## ZnPdF5 (C2/c), (11-1) surface, ending in Zn over 2 F, from the bulk band edges
HSE results
ionization potential: 9.41 eV

## BaBi2S4(130) surface (Cmcm, No. 63), top layer BaS, then 2 S, from the bulk band edges
HSE results
ionization potential: 4.84 eV

## CsCl-type CsI(110) surface, top layer CsI, then CsI, from the bulk band edges
HSE results
ionization potential: 5.81 eV
expt.: CsI (Pm-3m): ionisation energy = 6.4 eV (photoemission threshold)

## CaC2O4(001) surface (Pmna, No. 53), top layer CaO, then 2 O, from the bulk band edges
HSE results
ionization potential: 6.51 eV

## Mn2VSbO6(10-1) surface (P2_1/c, No. 14), top layer half a layer of O, then half a layer of O and O, from the bulk band edges
r2SCAN+U results
ionization potential: 6.13 eV

## yavapaiite-type BaGe(PO4)2(11-2) surface, top layer O, then O and 2 O, from the bulk band edges
HSE results
ionization potential: 8.93 eV

## orthorhombic SiS2(110) surface, top layer S, then S and 2 Si, from the bulk band edges
r2SCAN+rVV10 results
ionization potential: 6.41 eV

## Ba5Nb2O9(O2) (C2/c), (11-1) surface, ending in O over Ba3O4, from the bulk band edges
HSE results
ionization potential: 4.30 eV

## Y6TeO12 (R-3), (11-20) surface, ending in Y over O, from the bulk band edges
r²SCAN results
ionization potential: 4.59 eV

## MgCdSi2As4(001) surface (I-4, No. 82), top layer half a layer of As, then CdSi, from the bulk band edges
r²SCAN results
ionization potential: 5.52 eV

## Ni2Mn3O8 (C2/m), (31-1) surface, ending in O over MnO2, from the bulk band edges
HSE results
ionization potential: 7.53 eV

## Sr3MnSn2O9(01-11) surface (P-3m1, No. 164), top layer Sr3O3, then MnSn2O6, from the bulk band edges
HSE results
ionization potential: 5.14 eV